Calculations on interstitial Pt inside the layer in free-standing monolayer 2H-WSe2 with HSE06 (remark: the same atoms are lower as another defect; not checked against measurements) yield a binding energy of the free neutral atom to the sheet (positive if bound) of 0.55 eV.

Calculations on an adatom of Ru on free-standing monolayer 2H-MoS2 with rev-vdW-DF2 (remark: not checked against measurements) yield a binding energy of the free neutral atom to the sheet (positive if bound) of 3.20 eV.

Calculations on Fe_i (intralayer) in free-standing monolayer 2H-WS$_{2}$ with rev-vdW-DF2 (remark: the same atoms are lower as another defect; not checked against measurements) yield a binding energy of the free neutral atom to the sheet (positive if bound) of -0.54 eV.